{"formula": "Ag2BrCl3", "sg": "Pm", "case": "sheet, 2 layers", "xc": "r2SCAN+D3(BJ)", "cleavage energy [J/m2]": 0.26}
{"formula": "BeTlSbCl6", "sg": "P3", "case": "sheet, 1 layer", "xc": "r2SCAN+rVV10", "cleavage energy [J/m2]": 0.42}
{"formula": "YFBr₂", "sg": "#71", "case": "free-standing 2D crystal, 4-layer", "xc": "HSE06+D3", "cleavage energy [J/m2]": 0.13}
{"formula": "Bi₂BaO₄", "sg": "#12", "case": "free-standing 2D crystal, 1-layer", "xc": "rVV10", "cleavage energy [J/m2]": 0.45}
{"formula": "ordered SnS₀.₂₅Se₁.₇₅", "sg": "#8", "case": "free-standing 2D crystal, 2-layer", "xc": "r2SCAN+D3(BJ)", "cleavage energy [J/m2]": 0.32}
{"formula": "ordered In₀.₅Ga₀.₅S₀.₂₅Se₀.₇₅", "sg": "#6", "case": "free-standing 2D crystal, 1-layer", "xc": "PET-OMat-S+D3(BJ) (machine-learned potential)", "cleavage energy [J/m2]": 0.29}
{"formula": "NiRe₂O₈ (nickel(II) perrhenate)", "sg": "#164", "case": "free-standing 2D crystal, 2-layer", "xc": "r2SCAN+rVV10", "cleavage energy [J/m2]": 0.49}
{"formula": "1T-cobalt diselenide", "case": "free-standing 2D crystal, 1-layer", "xc": "rVV10", "cleavage energy [J/m2]": 0.76}
{"formula": "SnTa₂HfSe₈", "sg": "#10", "case": "free-standing 2D crystal, 2-layer", "xc": "r2SCAN+rVV10", "cleavage energy [J/m2]": 0.33}
{"formula": "BSe (boron monoselenide)", "sg": "#164", "case": "free-standing 2D crystal, 2-layer", "xc": "r2SCAN+D3(BJ)", "cleavage energy [J/m2]": 0.30}
{"formula": "ordered W₀.₅Mo₀.₅S₂", "sg": "#35", "case": "free-standing 2D crystal, 3-layer", "xc": "PET-MAD-S 1.6+D3(BJ) (machine-learned potential)", "cleavage energy [J/m2]": 0.50}
{"formula": "Li₂HfCl₆ (lithium hexachlorohafnate)", "sg": "#148", "case": "free-standing 2D crystal, 3-layer", "xc": "rVV10", "cleavage energy [J/m2]": 0.24}
{"formula": "Sb₂SSeTe", "sg": "#8", "case": "free-standing 2D crystal, 2-layer", "xc": "r2SCAN+D3(BJ)", "cleavage energy [J/m2]": 0.35}
{"formula": "Mo₂WSe₃Te₃", "sg": "#8", "case": "free-standing 2D crystal, 2-layer", "xc": "r2SCAN+D3(BJ)", "cleavage energy [J/m2]": 0.45}
{"formula": "InSb3S6", "sg": "P21/m", "case": "sheet, 2 layers", "xc": "rVV10", "remark": "doubtful: the cells may differ in a second way, such as a distortion that only some of them made, so their differences needn't come from the stated change", "cleavage energy [J/m2]": 0.13}
{"formula": "Ta₂PtS₄Se₂", "sg": "#12", "case": "free-standing 2D crystal, 2-layer", "xc": "rVV10", "cleavage energy [J/m2]": 0.47}